Calculated properties

[r²SCAN] α-tellurium dioxide, interstitial Al: shortest Al–O separation, defect charge +3 = 1.74 angstrom, shortest Al–O separation, defect charge +1 = 1.73 angstrom
[HSE] tetragonal barium titanate in P4mm, No. 99, Al substituting for Ti (remark: the perfect host is probably unstable at 0 K): shortest Al–O separation, defect charge +1 = 1.80 angstrom, Al off-site displacement, q = +1 = 0.49 angstrom, shortest Al–O separation, defect charge -1 = 1.88 angstrom, Al off-site displacement, q = -1 = 0.02 angstrom
[r²SCAN] C-type dysprosium oxide, interstitial Al: shortest Al–O separation, defect charge +3 = 1.75 angstrom
[DD-RSH-CAM] B-niobium pentoxide in C2/c, No. 15, interstitial Al (remark: this charge state isn't settled): shortest Al–O separation, defect charge +3 = 1.85 angstrom, shortest Al–O separation, defect charge +2 = 1.84 angstrom
[HSE] zinc orthostannate (Zn2SnO4) in P4122, No. 91, interstitial Al (remark: the guest may have taken a host atom's site; this charge state isn't settled): shortest Al–O separation, defect charge +3 = 1.89 angstrom
[r²SCAN] zircon-type ZrSiO4, Al substituting for Zr: shortest Al–O separation, defect charge +1 = 1.88 angstrom, Al off-site displacement, q = +1 = 0.45 angstrom, shortest Al–O separation, defect charge 0 = 1.92 angstrom, Al off-site displacement, q = 0 = 0.35 angstrom
[DD-RSH-CAM] tetragonal lead titanate in P4mm, No. 99, Al substituting for Ti (remark: this charge state isn't settled): shortest Al–O separation, defect charge +1 = 1.81 angstrom, Al off-site displacement, q = +1 = 0.15 angstrom, shortest Al–O separation, defect charge 0 = 1.83 angstrom, Al off-site displacement, q = 0 = 0.15 angstrom, shortest Al–O separation, defect charge -1 = 1.76 angstrom, Al off-site displacement, q = -1 = 0.08 angstrom
[DD-RSH-CAM] PZT 50/50 (Pb2ZrTiO6) in R3m, No. 160, Al substituting for Zr: shortest Al–O separation, defect charge +2 = 1.73 angstrom, Al off-site displacement, q = +2 = 0.72 angstrom, shortest Al–O separation, defect charge -1 = 1.82 angstrom, Al off-site displacement, q = -1 = 0.26 angstrom